First-principles data

compound & space group & case & theory & remark & result \\
\hline
trigonal IrSn & P$\bar{3}$m1 & Be-on-Ir substitution (Be$_{Ir}$), 1 in 18 & DFT-r2SCAN & - & D(E) averaged from about 0.4 eV below to about 0.4 eV above E$_F$ 0.417 states/eV per atom \\
SrCu3O4 & P4/mmm & neutral Sr interstitial, 32-atom cell & DFT-PBEsol & - & D(E) averaged from about 0.4 eV below to about 0.4 eV above E$_F$ 0.323 states/eV per atom; DOS spin polarization near E$_F$ 30.00 %; total spin moment per cell 0.811 μB; maximum local spin moment 0.441 μB \\
Hf4NiGe & I422 & neutral Hf-on-Ni antisite, 24-atom cell & DFT-PBEsol & - & D(E) averaged from about 0.4 eV below to about 0.4 eV above E$_F$ 0.998 states/eV per atom \\
Ti2WMoTe8 & P-6m2 & Cr substituting for W, 1 in 4 & rVV10 & - & D(E) averaged from about 0.4 eV below to about 0.4 eV above E$_F$ 0.452 states/eV per atom; DOS spin polarization near E$_F$ -2.08 %; total spin moment per cell 0.172 μB; maximum local spin moment 1.355 μB \\
trigonal AlNbCN & P3m1 & neutral N antisite on the Al site (N$_{Al}$) (next to 4 C), 36-atom cell & r2SCAN+SOC & - & D(E) averaged from about 0.4 eV below to about 0.4 eV above E$_F$ 0.171 states/eV per atom \\
Ni6SiSb & P4/mmm & Sn substituting for Si, 1 in 4 & DFT-HSE06 & - & D(E) averaged from about 0.4 eV below to about 0.4 eV above E$_F$ 0.358 states/eV per atom \\
cubic YAu$_5$ & F$\bar{4}$3m & - & DFT-PBEsol & - & D(E) averaged from about 0.4 eV below to about 0.4 eV above E$_F$ 0.482 states/eV per atom; G$_H$ 37.29 GPa; Young's modulus (Voigt–Reuss–Hill average) 103.0 GPa; second-order elastic constant C$_{11}$ 186.6 GPa; second-order elastic constant C$_{12}$ 124.1 GPa; second-order elastic constant C$_{44}$ 41.95 GPa \\
W6Nb5MoPt4 & I-42m & - & DFT-PBEsol & - & D(E) averaged from about 0.4 eV below to about 0.4 eV above E$_F$ 1.003 states/eV per atom \\
4H(b)-TaSe$_2$ & - & Au-on-Ta substitution (Au$_{Ta}$) (site 1 of 2), 6.25% Au & r2SCAN+rVV10 & doubtful: the cells may differ in a second way, such as a distortion that only some of them made, so their differences needn't come from the stated change & D(E) averaged from about 0.4 eV below to about 0.4 eV above E$_F$ 0.512 states/eV per atom \\
tetragonal La$_2$MnRh$_4$Ge$_3$ & P$\bar{4}$m2 & neutral C interstitial defect (C$_{i}$), 30-atom cell & DFT-PBEsol & not the ground state & D(E) averaged from about 0.4 eV below to about 0.4 eV above E$_F$ 0.631 states/eV per atom; DOS spin polarization near E$_F$ -4.24 %; total spin moment per cell 7.914 μB; maximum local spin moment 3.178 μB \\
CoPd8 & I4/mmm & - & DFT-r2SCAN & - & D(E) averaged from about 0.4 eV below to about 0.4 eV above E$_F$ 1.037 states/eV per atom; DOS spin polarization near E$_F$ -30.87 %; maximum local spin moment 2.365 μB \\
Ca2AuZn4Si3 & P-4m2 & Zr substituting for Ca, 1 in 8 & BEEF-vdW & - & D(E) averaged from about 0.4 eV below to about 0.4 eV above E$_F$ 0.266 states/eV per atom \\
hexagonal TiSe & P$\bar{6}$m2 & Te-on-Se substitution (Te$_{Se}$), 1 in 18 & DFT-PBEsol & - & D(E) averaged from about 0.4 eV below to about 0.4 eV above E$_F$ 0.370 states/eV per atom \\
SrIn4Ga3 & P4/mmm & Li substituting for Ga (5-fold site), 1 in 12 & DFT-PBEsol & - & D(E) averaged from about 0.4 eV below to about 0.4 eV above E$_F$ 0.344 states/eV per atom \\
tetragonal HfNb$_2$WN$_2$ & P4mm & - & DFT-PBEsol & - & D(E) averaged from about 0.4 eV below to about 0.4 eV above E$_F$ 0.676 states/eV per atom \\
orthorhombic Ca$_5$Zn$_2$Sb & Fmmm & neutral Sb vacancy (V$_{Sb}$), 32-atom cell & DFT-HSE06 & - & D(E) averaged from about 0.4 eV below to about 0.4 eV above E$_F$ 0.698 states/eV per atom \\
WMoCu2Al8 & P312, No. 149 & neutral B interstitial (B_i), supercell size: 36 atoms & TM & - & D(E) averaged from about 0.4 eV below to about 0.4 eV above E$_F$ 0.488 states/eV per atom \\
trigonal W$_3$VS$_7$Se & P3m1 & - & rVV10 & - & D(E) averaged from about 0.4 eV below to about 0.4 eV above E$_F$ 0.167 states/eV per atom; DOS spin polarization near E$_F$ -31.08 %; maximum local spin moment 0.759 μB \\
tetragonal Y$_4$FeZn$_3$ & P4/mmm & - & r2SCAN+rVV10 & doubtful: the run may have ended in a false, metastable or unconverged electronic or spin state & D(E) averaged from about 0.4 eV below to about 0.4 eV above E$_F$ 0.927 states/eV per atom; DOS spin polarization near E$_F$ -26.64 % \\
hexagonal Sc$_3$As$_2$Te & P6$_3$/mmc & neutral Te antisite on the Sc site (Te$_{Sc}$) (next to 3 As and 3 Te), 48-atom cell & DFT-PBEsol & - & D(E) averaged from about 0.4 eV below to about 0.4 eV above E$_F$ 0.324 states/eV per atom \\
HfZr4Se7Te3 & P3m1 & - & rVV10 & doubtful: the average over energy may be far from the value at the Fermi level itself, and can even change the other way & D(E) averaged from about 0.4 eV below to about 0.4 eV above E$_F$ 0.269 states/eV per atom \\
tetragonal Y$_2$TaPt$_9$ & P4/mmm & neutral Ta antisite on the Pt site (Ta$_{Pt}$) (site 4 of 4), 24-atom cell & r2SCAN+SOC & - & D(E) averaged from about 0.4 eV below to about 0.4 eV above E$_F$ 0.437 states/eV per atom \\
monoclinic La$_2$Sn$_5$ & P2/m & neutral La vacancy (V$_{La}$) (10-fold site), 28-atom cell & HISS & - & D(E) averaged from about 0.4 eV below to about 0.4 eV above E$_F$ 0.434 states/eV per atom \\
hexagonal Ti$_2$PtNiAl$_2$ & P$\bar{6}$m2 & - & AM05 & - & D(E) averaged from about 0.4 eV below to about 0.4 eV above E$_F$ 0.821 states/eV per atom \\